Calculated properties

According to RPBE//rev-vdW-DF2, H$_{2}$O* + O* → 2 OH* on Rh(111) with 11.9 O·nm⁻² preadsorbed (1.01 nm² surface supercell) (remark: the layer rearranges into a higher form than its reference, and a lower one may exist) has a ΔE‡ from the separately adsorbed reactants of 0.90 eV, an E$_{a}$ of the reverse step, with the products adsorbed apart as the reference of 0.10 eV and a ΔE$_{a}$,app (covered − clean), with gas-phase reference states of 1.64 eV. At the rev-vdW-DF2 level, the elementary step MoF$_{6}$(ads) + Si(ads) → MoF$_{5}$(ads) + SiF(ads) on tetragonal MoSi$_{2}$(110) (Mo/Si termination) (remark: this method missed its lab check; a lower path, on which other bonds change too, may exist; the barrier may be too low, as DFT didn't follow the whole path) shows a ΔE‡ from the separately adsorbed reactants of 0.75 eV.